compound  space group  functional  remark  net magnetization [μ_B/atom]
rhombohedral KSr3BiO6  R-3c, #167  r²SCAN  -  0.00
monoclinic Cs2Si2Te5  C2/c, #15  r²SCAN+rVV10  -  0.00
CsMgBi  P4/nmm  r²SCAN+rVV10  -  0.00
orthorhombic LaNi4Si  Cmmm, #65  r²SCAN  -  0.00
CaMgAl4  F-43m  r²SCAN  -  0.00
tetragonal KPt2N  P4/mmm, #123  r²SCAN  the magnetic order is undecided  0.04
cubic Li2NiIn  F-43m, #216  GGA-PBE  -  0.00
tetragonal BaPd2Al2  I4/mmm, #139  r²SCAN  -  0.00
orthorhombic CsAsH2  Cmcm, #63  r²SCAN+rVV10  -  0.00
monoclinic CdZnGe2O6  C2/c, #15  HSE06  -  0.00
tetragonal GaAsO4  I-4, #82  GGA-PBEsol  -  0.00
K6HgTe4  P63mc  r²SCAN+rVV10  -  0.00
orthorhombic CaHSeI  Pnma, #62  r²SCAN+rVV10  -  0.00